crystal & symmetry & case & method & remark & result \\
\hline
C substituting for one Mo atom at a depth of 3.0 Å in Mo(100) & - & C relaxes off the site & rev-vdW-DF2 & this method missed its lab check on pure metals & energy cost of replacing one molybdenum atom by carbon, relative to gaseous CH$_{4}$ less 2 H$_{2}$ and to solid molybdenum 3.45 eV; seg. energy (ref. like site at depth 4.6 Å, negative favors this site) -0.17 eV \\
In-Zn-O in the amorphous phase (In:Zn at. ratio 1:3) & - & H atom (neighbours Zn at 1.74 Å (which has 5 O), Zn at 1.84 Å (4 O); nearest O at 2.30 and 2.35 Å) with the most spin in its sphere at interstitial H (charge 0; as H on metal; nearest metals Zn at 1.7 Å, Zn at 1.8 Å, Zn at 2.8 Å, Zn at 2.9 Å and In at 2.9 Å) & LAK on r2SCAN geometries & a learned potential made the glass; the structure isn't a minimum in HSE06; this form is never the stable one in HSE06 & s-channel spin population in the atom's projector augmented-wave sphere 0.196 electrons \\
reaction Ru(acac)3(g) + 3/2 CH3CH2OH(g) → Ru(s) + 3/2 CH3CHO(g) + 6 C2H4(g) + 3 CO2(g) & - & acac: acetylacetonate & ωB97M-V with measured sublimation enthalpies & this method missed its lab check & ΔH_298K for the reaction 3.22 eV \\
formation of the B(OH)⁺/F⁻ ion pair in electron collisions with free BF(OH) molecules & - & - & ωB97M-V//ωB97X-D3(BJ) & not checked against measurements & thermochemical reaction threshold ΔE(0 K) 11.34 eV \\
subsurface N interstitial at the Si-terminated NiSi$_{2}$(111) surface & - & 2.0 N atoms/nm², most stable site up to 2.58 Å deep & rev-vdW-DF2 & a whole plane shifted sideways, so it may depend on the slab's size & largest atomic displacement in the host lattice 0.65 Å; energy cost of distorting the host lattice 1.74 eV \\
titanium disilicide & Fddd & randomly distributed C interstitials, 11.9 per 100 lattice sites, atoms at rest, averaged over directions & LDA + Kubo-Greenwood on PBEsol geometries & not checked against measurements; a cell changed shape, which a film might not allow & residual resistivity ρ$_{0}$ 207 μΩ-cm; residual resistivity per unit defect concentration 17 μΩ cm per % of sites \\
neutral Fe atom interacting with a neutral Os atom in vacuum & - & lowest electronic state found & scalar-relativistic r2SCAN & - & energy spacing of the two most stable electronic configurations identified at an interatomic distance of 0.8 Å 0.91 eV; energy spacing of the two most stable electronic configurations identified at an interatomic distance of 0.9 Å 0.71 eV; energy spacing of the two most stable electronic configurations identified at an interatomic distance of 1 Å 0.36 eV; energy spacing of the two most stable electronic configurations identified at an interatomic distance of 1.1 Å 0.04 eV; energy spacing of the two most stable electronic configurations identified at an interatomic distance of 1.2 Å 0.34 eV; energy spacing of the two most stable electronic configurations identified at an interatomic distance of 1.3 Å 0.54 eV \\
polar orthorhombic ZrO$_{2}$ (space group Pca2_1) with 12.5% of the cations replaced by Y and 6.25% of the anions replaced by F & - & stress-free, one quasi-random Zr28Y4O60F4 cell & r2SCAN+rVV10 & not checked against measurements & mean high-frequency relative permittivity 4.79 \\
a free-standing (101) film of 8 cation layers cut from polar orthorhombic (Pca21) Hf0.5Zr0.5O2 & - & polar axis c, Hf and Zr in alternate planes, with 3 H2O taken up on each face and 1 × (H⁺ taken off on the positive face and H⁺ added on the negative face) per 37 Å² cell & r2SCAN+rVV10 & not checked against measurements; some molecules are loosely bound and turn easily; sensitive to the arrangement of H & vacuum level difference between the polar faces (positive minus negative) -0.42 eV; Δ(E$_{vac}$ − E$_{VBM}$) relative to the bare film (bulk VBM, mean of the two faces) -0.93 eV \\
neutral Li atom interacting with a neutral Br atom in vacuum & - & lowest electronic state found, relative to the separate atoms & scalar-relativistic PBE0 & not checked against measurements & energy relative to the separated atoms at R = 0.1 Å 7369.5 eV; energy relative to the separated atoms at R = 0.125 Å 5119.4 eV; energy relative to the separated atoms at R = 0.15 Å 3708.9 eV; energy relative to the separated atoms at R = 0.2 Å 2117.9 eV; energy relative to the separated atoms at R = 0.25 Å 1324.4 eV; energy relative to the separated atoms at R = 0.3 Å 893.3 eV \\
alpha-silicon nitride & - & point defect Zr$_{Si}$, on the 6c site with 4 N neighbours at a mean 1.74 Å & HSE06 hybrid DFT & a further charge may be stable; the carriers may be the host's own; a charge may not be stable & lowest value of q among the stable charge states -4 e \\
wurtzite GaN with Sc on 33.3% of the cation sites & - & (0001) film at +1% biaxial strain, one quasi-random Ga32Sc16N48 cell, lowest unconstrained path found for polarization reversal in 48 formula units & r2SCAN+rVV10 & not checked against measurements & ferroelectric switching barrier 79.9 meV per formula unit \\
formation of Ni(SiH$_{2}$Cl)Cl(CO)$_{3}$ from Ni(CO)$_{3}$ and SiH$_{2}$Cl$_{2}$ by gas-phase oxidative addition & - & - & transition-state theory with Eckart tunneling on PW6B95-D3(BJ)//ωB97X-D3(BJ) & the same calculation in ωB97M-V missed its lab check on rates; may be far slower at low pressure & log₁₀ of the rate coefficient in cm³ molecule⁻¹ s⁻¹ at 100 °C in the high-pressure limit -30.0; log₁₀ of the rate coefficient in cm³ molecule⁻¹ s⁻¹ at 200 °C in the high-pressure limit -26.8; log₁₀ of the rate coefficient in cm³ molecule⁻¹ s⁻¹ at 300 °C in the high-pressure limit -24.7; log₁₀ of the rate coefficient in cm³ molecule⁻¹ s⁻¹ at 400 °C in the high-pressure limit -23.2 \\
amorphous In-Ga-Zn oxide (In:Ga:Zn = 3:1:1) & - & In atom (with a share of the trapped electrons; neighbours O at 2.24, 2.31, 2.34, 2.36 and 2.47 Å; nearest metal Zn at 3.04 Å; 3.02 Å from the defect) at interstitial H (charge -1; as a hydroxyl; nearest metals In at 2.7 Å, In at 2.7 Å, In at 3.0 Å, In at 3.3 Å and In at 3.5 Å) & LAK ΔSCF on r2SCAN geometries & not checked against measurements; a learned potential made the glass; it may ionize in a larger cell; metals trap two of the electrons, and in HSE06 such forms are almost never as stable as charge +1; without the cell's charged background, about 0.2 eV higher per unit of positive charge & In 3d BE shift vs. mean In BE of the defect-free film -1.00 eV \\
coherent epitaxial Pt film on Rh(110) & - & 1 monolayer & r2SCAN+rVV10 & the slab's magnetism may be an artefact & vacuum level relative to the Fermi level 5.28 eV; shortest interfacial bond length to substrate Rh 2.66 Å; net atomic charge from Bader analysis, per first-layer atom -0.21 e; surface-layer spin moment per atom, magnitude, from Hirshfeld analysis 0.07 μ_B; E$_{d}$ − E$_{F}$ of the surface layer -2.48 eV \\
wurtzite-type GaN with magnesium substituted on 25% and niobium on 12.5% of the cation sites & - & stress-free, one quasi-random Ga30Mg12Nb6N48 cell, lowest unconstrained path found for polarization reversal in 48 formula units & HSE06 on r2SCAN+rVV10 geometries & - & calculated electronic band gap (at the transition state) 2.5 eV \\